Simulation summary

| formula | space group | system | method | remark | result |
|---|---|---|---|---|---|
| trigonal Mg2HgZnS4 | P3m1 | - | r2SCAN meta-GGA | without LO-TO splitting | maximum zone-center phonon frequency (no LO-TO splitting) 385 1/cm |
| rhombohedral Sc5N4 | R-3m | - | rVV10 | without LO-TO splitting | maximum zone-center phonon frequency (no LO-TO splitting) 580 1/cm |
| rhombohedral VMo2N3 | R32 | - | LDA (VWN) | - | calculated bandgap energy 0.0 eV |
| tetragonal Sr2MgZn | P4/mmm | +1.12% shear strain between [100] and [001] | DFT (PBEsol) | without LO-TO splitting | maximum zone-center phonon frequency (no LO-TO splitting) 167 1/cm |
| In2BP3 | I-4m2 | -1.5% uniaxial strain along [001] | DFT (PBEsol) | without LO-TO splitting | maximum zone-center phonon frequency (no LO-TO splitting) 602 1/cm |
| orthorhombic CuGaC4P2N2 | Cmm2 | - | GAM | doubtful: it includes the strain energy of another functional's geometry | heat of formation 0.7 eV atom⁻¹ |
| tetragonal Zr2VZn | P4/mmm | - | DFT (PBEsol) | - | directionally averaged resistivity–mean free path product 8.614 10⁻¹⁶ Ω m²; bulk resistivity × MFP, basal plane 7.522 10⁻¹⁶ Ω m²; c-axis resistivity scaling figure of merit (ρ_0λ) 12.14 10⁻¹⁶ Ω m²; Poisson's ratio (Hill) 0.374 |
| AgNaCdSiS4 | I-4 | - | r2SCAN meta-GGA | - | low-frequency dielectric constant 8 |
| hexagonal Ti3Ir2NiAl3 | P-62m | +4.5% biaxial strain in the (0001) plane, other dimensions held | MACE-MPA-0 (machine-learned potential) | - | ΔE vs. the undeformed cell 56.46 meV atom⁻¹; average in-plane stress (tensile positive) 12.29 GPa |
| trigonal K3HCl2 | P-3m1 | -0.75% uniaxial strain along [11-20] | DFT (PBEsol) | - | average volume per atom 28 Å^3/atom |
| tetragonal NaLiCdSnTe4 | I-4 | - | vdW-DF-cx | - | m_h* (harmonic average over directions) 0.416 m_e; modulus of rigidity (Hill average) 5.37 GPa; aggregate Young's modulus Y (VRH) 14.96 GPa; elastic stiffness coefficient c11 36.56 GPa; elastic stiffness coefficient c12 23.62 GPa; elastic stiffness coefficient c13 22.25 GPa |
| CsNaHgS2 | I-4m2 | - | DFT (PBEsol) | - | average volume per atom 27 Å^3/atom |
| orthorhombic BaPb2F6 | Immm | at 7.5 GPa | r2SCAN meta-GGA | - | a 4.143 Å; lattice parameter b 5.844 Å; c 12.35 Å; volumetric mass density 7.394 g cm⁻³; nearest-neighbor distance averaged over all atoms 2.500 Å; minimum distance from Pb to its nearest neighbors 2.487 Å |
| triclinic AgInP2Se5S | P1 | - | DFT-LDA | - | heat of formation -0.2 eV atom⁻¹ |
| orthorhombic HRhS2 | Pmn21 | -2% biaxial strain in the (010) plane | PBEsol+DMFT | - | highest long-lived on-site d-electron moment in the paramagnetic (PM) phase 0.023 μB; largest instantaneous d-shell magnetic moment 1.171 μB |
| Sc2InAlN4 | R-3m | - | DFT (PBEsol) | - | lowest zone-center optical phonon frequency (negative if imaginary) 119.0 1/cm; orientationally averaged electronic relative permittivity ε_r,∞ 8.518; average κ_L at 300 K 9.259 W/(m K); phonon thermal conductivity perpendicular to the c-axis at 300 K 10.84 W/(m K); c-axis κ_lat at 300 K 6.096 W/(m K); Tr(κ_L)/3 at 300 K with zero isotopic mass variance 9.266 W/(m K) |